rev-vdW-DF2 predicts that MoS2 (3 layers, stacking AbA/BaB/AbA) (stacking sequence read from the bottom up, capital letters denote anions) (remark: not checked against measurements) has a lattice constant (fixed at the lone layer's) of 3.163 Å, an interlayer binding energy (per interface) of 22.74 meV/Å², an electrostatic potential step (vacuum above minus below) of 0.0 mV and an out-of-plane 2D polarization (positive upward) of 0.000 pC/m. transition-state theory on HSE06-D3(BJ)//r2SCAN+rVV10 predicts that the reaction O-H* + Mo(PhEt)2 → O-Mo(PhEt)(PhEt·H)* (Mo(PhEt)2 = bis(ethylbenzene)molybdenum) at a full inhibitor layer of ethanol (bound by EtOH + OH* → C2H5O* + H2O; 5.4 per nm²), less one molecule per cell, on amorphous Al2O3 with 7.2 OH/nm² (at a gas pressure of 10 Pa, in a 1.11 nm² simulation cell) (remark: not checked against measurements; a spectator ligand has slipped on or left its metal; an unconfirmed saddle; crowded by its periodic images; one patch of a glass that a learned potential made; the slab has a lower form; with estimated vibrations) has a log10 of the rate constant of the reaction from the adsorbed state in s⁻¹ (250 °C) of -14.2. HSE06-D3(BJ)//r2SCAN+rVV10 with a ωB97M-V cluster correction predicts that the etch step (*O)3Si(NH2) + H2O(g) → (*O)3Si(OH) + NH3(g) (H2O replacing NH2) on (101) surface of α-cristobalite SiO2 with a single-silanol density of 4.9 nm⁻² (lateral cell size: 1.63 nm²) (remark: r2SCAN+rVV10 missed its lab check on barriers) has an activation barrier (from the adsorbed state) of 1.56 eV, a transition-state energy (relative to the separated reactants) of 0.87 eV and a reverse barrier (from the adsorbed products) of 1.43 eV. r2SCAN+rVV10 predicts that the reaction PhSH → SPh* + H* (by S-H scission; PhSH = benzenethiol) on amorphous HfO2 with 6.7 OH/nm² (1.19 nm² periodic slab model) (remark: this method missed its lab check on barriers; one patch of a glass that a learned potential made) has an activation barrier (from the adsorbed state) of 0.09 eV and a transition-state energy (relative to the separated reactants) of -0.97 eV. rev-vdW-DF2 predicts that SiHI on the Si-terminated (110) surface of Mo5Si3 has a net Bader charge on the adsorbate of -0.20 e, a work function change on adsorption (one adsorbate per 1.01 nm²) of 0.34 eV and a highest harmonic wavenumber of the adsorbate of 2081 cm-1. LAK on r2SCAN geometries gives an H atom (neighbours In at 1.77 Å (which has 4 O), Zn at 1.99 Å (4 O); nearest O at 2.53 and 2.76 Å) at an O vacancy holding one H (charge -1; as H on metal; the missing O was bonded to 2 In and 1 Zn; nearest metals In at 2.0 Å, Zn at 2.3 Å, In at 2.5 Å, Ga at 2.8 Å and Ga at 3.4 Å) in non-crystalline In–Ga–Zn oxide with [In]:[Ga]:[Zn] = 3:2:1 (remark: such values missed their lab check, which had only other elements; a learned potential made the glass; it may ionize in a larger cell; metals trap two of the electrons, and in HSE06 such forms are almost never as stable as charge +1) a quadrupole coupling C_Q of ²H of 0.068 MHz and a field-gradient asymmetry η of 0.08. PBEsol ΔSCF on r2SCAN+rVV10 geometries gives a Si atom (bonded to 3 C and Cl) of gaseous chlorotrimethylsilane (SiMe3Cl) (molecule in isolation) a core-level Si 2p3/2 binding energy (from the vacuum level, calibrated to one measured line) of 106.90 eV and a core-level Si 2p3/2 binding-energy shift (relative to Si bonded to 4 H in gaseous SiH4) of -0.20 eV. RPBE ΔSCF on r2SCAN+rVV10 geometries predicts that an Al atom (bonded to H and N, and to 2 Ni of the surface) of intact adsorbed AlH3(NMe3) on NiAl(110) (clean surface) (θ = 1.08 nm⁻²) (remark: not checked against measurements) has a core-level Al 2p3/2 binding-energy shift (relative to Al bonded to 3 H and N in gaseous AlH3(NMe3), after adding the adsorbate-free surface's work function) of -0.57 eV. r2SCAN+rVV10 on rescaled rev-vdW-DF2 geometries gives a single In-for-Si substitution in the terminating Si plane of TaSi2(10-12) (remark: the same calculation in rev-vdW-DF2 missed its lab check on pure metals) a substitution energy (In taken from gaseous InH3 minus 3/2 H2, Si returned to solid Si) of -1.51 eV and a segregation energy (from the like site 4.2 Å deep, negative if this site is favored) of -1.44 eV. PBEsol ΔSCF on r2SCAN+rVV10 geometries predicts that an F atom (bonded to C, and to Mo of the surface; F-C 1.45 Å, F-surface Mo 2.34 Å; one of 2 alike) of intact adsorbed hexafluorobutadiene on bare Mo(110) (coverage 0.89 per nm²) (remark: not checked against measurements; at best metastable, as a reacted form is lower) has a core-level F 1s binding-energy shift (relative to F bonded to C in gaseous C4F6, 1.31 Å from its heavy neighbour, after adding the adsorbate-free surface's work function) of -4.15 eV. scalar-relativistic LDA predicts that the Ag–Hg pair (neutral atoms, isolated) (energies in the center-of-mass system, collision at zero impact parameter, lowest state found) (remark: not checked against measurements) has a distance of closest approach (at 1 eV) of 2.127 Å, a distance of closest approach (at 3 eV) of 1.990 Å, a distance of closest approach (at 10 eV) of 1.775 Å, a distance of closest approach (at 30 eV) of 1.543 Å, a distance of closest approach (at 100 eV) of 1.263 Å and a distance of closest approach (at 300 eV) of 1.005 Å. r2SCAN gives a pair made of carbon on the nitrogen site and carbon on the silicon site in beta-Si3N4 (P63/m) (charge +1, C1 symmetry, local vibrational mode: the highest of 4, in a phonon gap) (remark: the structure may be metastable in r2SCAN) a share of the mode's kinetic energy (on an N 1.49 Å from the defect's C) of 0.02. HSE06 on r2SCAN+rVV10 geometries predicts that antipolar orthorhombic (Pbca) HfO2 doped with 25 cat.% Ge (zero stress, one Hf24Ge8O64 special quasirandom structure (SQS)) (remark: not checked against measurements; the monoclinic phase is strongly distorted) has an energy relative to the monoclinic phase of 146.7 meV per formula unit. r2SCAN predicts that an O atom (neighbours Ga at 1.83 Å (which has 3 O), Ga at 2.04 Å (5 O), In at 2.17 Å (5 O), Zn at 2.39 Å (5 O); 3.08 Å from the defect) at an O vacancy (charge +1; the missing O was bonded to 2 Ga and 1 Zn; nearest metals Ga at 1.7 Å, Ga at 1.8 Å, Zn at 2.6 Å, Zn at 3.2 Å and Ga at 3.3 Å) in amorphous In-Ga-Zn oxide (In:Ga:Zn = 1:3:6) (remark: not checked against measurements; a learned potential made the glass; this form is never the stable one in HSE06) has an isotropic ¹⁷O hyperfine coupling of -19.9 MHz, a principal ¹⁷O hyperfine value (smallest in size) of -6.3 MHz, a principal ¹⁷O hyperfine value (middle in size) of -6.7 MHz and a principal ¹⁷O hyperfine value (largest in size) of -46.8 MHz. PBEsol gives randomly distributed C interstitials in hexagonal Ti (P63/mmc) (N_defects/N_sites = 6.2/100) a density of 4.71 g/cm³ and a volume change from the perfect crystal with as many sites (uncertain by 0.5 points or more) of 2.5 %. PBEsol predicts that O interstitial in a TiN(001)/amorphous HfO2/TiN(001) stack (1.7 Å from the outermost atomic plane of the electrode at interface 1, 8.6×10¹³ cm⁻²) (remark: one site in one model; the defect moves or rebonds away from this site) has a number of Bader electrons that the electrode gains from the defect of -0.86 and a Bader charge of the O atom of -1.22 e. rev-vdW-DF2 gives the reaction dmbd* + O* → CH3C(CH)C(CH2)CH3* + OH* on Ru(10-11) (dmbd: 2,3-dimethylbutadiene) (remark: this method missed its lab check) an activation barrier from the separately adsorbed reactants of 1.20 eV. RPBE//r2SCAN+rVV10 predicts that the etch step *Zn + *OH + HF(g) → *Zn-F + H2O(g) (HF turning OH into H2O, with its F going to Zn; once the site has reacted with 1 HF) on amorphous InGaZnO4 at zero adsorbate coverage (in-plane supercell area: 1.16 nm2) (remark: not checked against measurements; one patch of a glass that a learned potential made; other bonds change too) has a reaction energy (from the separated reactants to the separated products) of 0.25 eV, a reaction energy (from the separated reactants to the adsorbed products, before desorption) of -0.53 eV and a desorption energy of the gaseous product of 0.77 eV. rev-vdW-DF2 predicts that substitutional NH on the S site in freestanding single-layer 1T-HfS2 (remark: a lower bound, as the guest's own compounds aren't counted; not checked against measurements) has a formation energy when neutral (Hf-rich, with N from N2 gas and H from H2 gas) of -2.31 eV and a formation energy when neutral (S-rich, with N from N2 gas and H from H2 gas) of 0.04 eV. HSE06 ΔSCF predicts that a Si atom (bonded to 3 O at 1.64 to 1.67 Å and 1 Si at 2.49 Å; 1.5 Å from the defect's centre; 5.5 Å into the amorphous SiO2 from the interface) at an O vacancy (charge 0; 4.4 Å into the amorphous SiO2 from the interface) in a stack of a-SiO2/a-InGaZnO4 stack (model 2) (remark: atoms' shifts narrowly missed their lab check; one small model of the interface; the frozen core made Si's shifts 12% too large in test molecules) has a core-level Si 2p binding-energy shift (relative to the mean line inside the amorphous SiO2 without the defect) of -0.78 eV. RPBE on rescaled r2SCAN geometries predicts that the C-N pair (interstitial C and interstitial N) in CuAl2 (I4/mcm) (θ phase structure, 96-site supercell, 3.47 Å apart, sharing 1 host neighbour, C beside 5 Al, N beside 4 Al) (remark: not checked against measurements) has a binding energy (positive if they attract) of 0.213 eV. ωB97M-V//ωB97X-D3(BJ) gives the gas-phase dissociative electron attachment e⁻ + SiCpH2 → SiCpH⁻ (rearranged) + H (remark: not checked against measurements) a thermochemical threshold energy at 0 K of 1.63 eV. RPBE//rev-vdW-DF2 gives SiBrN(CH3)2* → SiN(CH3)2* + Br* on the Si-terminated (10-11) surface of hexagonal MoSi2 (remark: not checked against measurements; the surface itself rearranges) a reaction energy (each species adsorbed separately) of -0.51 eV. B2GP-PLYP-D3(BJ)//ωB97X-D3(BJ) predicts that the gas-phase dissociative electron attachment e⁻ + CF3Cl → CF2Cl⁻ + F (remark: not checked against measurements) has a thermochemical threshold energy at 0 K of 3.18 eV.